Calculated properties

Compound; Space group; Case; Method; Remark; Result
tetragonal SnSi2; I-4m2; -2.25% biaxial strain in the (001) plane, other dimensions held; HSE06@PBE; -; theoretical energy band gap 0.75 eV
fluorite-type chromium dihydride; -; -; PBE; "not the ground state; doubtful"; net magnetization 0.30 μ_B/atom
tetragonal BaCaZr2O6; P4/mmm; on the lattice of SrCaZr2O6; mBJ; -; theoretical minimum vertical band gap 4.627 eV
tetragonal CeLaSb2Te2; P4mm; -; PBE+D3; -; net magnetization 0.10 μ_B/atom
tetragonal BaZrO2I2; P4mm; -; PBE+D3(BJ); -; lowest optical phonon frequency at Γ (imaginary shown as negative) -48.10 cm-1
trigonal AuNiSn2; P3m1; -; r2SCAN; -; "theoretical density 10.40 g/cm³; avg. NN distance rNN 2.618 angstrom; lattice constant a 4.121 angstrom; unit-cell parameter c 16.05 angstrom; average Ni-site bond length (8 nearest neighbors) 2.623 angstrom"
tetragonal PbCaRu2O6; I-42m; -3% uniaxial strain along [100]; PBE; -; "unit-cell parameter c 8.090 angstrom; theoretical density 7.523 g/cm³; avg. NN distance rNN 2.096 angstrom; shortest O–X distance (X in the first shell) 1.992 angstrom; longest O bond length in the first coordination shell 2.025 angstrom; ⟨ε⊥⟩ 1.026 %"
rhombohedral Si2CGe; R3m; -; PBEsol; -; "DOS near EF (about ±0.2 eV) 0.240 states/eV per atom; avg. Fermi velocity vF 8.282 10⁵ m/s"
Cu3In2AlO6; C2/m; +1% biaxial strain in the (001) plane; PBE; doubtful; orientationally averaged effective hole mass (harmonic average) 2.744 mₑ
tetragonal GaAlSb2; P-4m2; -; PBE; -; mean atomic volume 30.0 Å^3/atom
FeB-type titanium monosilicide; Pnma; +1.5% biaxial strain in the (001) plane; r2SCAN; -; mean atomic volume 15.1 Å^3/atom
hexagonal InGaSe2; P-6m2; -; PBE+D3(BJ); -; "c33 35.92 GPa; c44 9.08 GPa"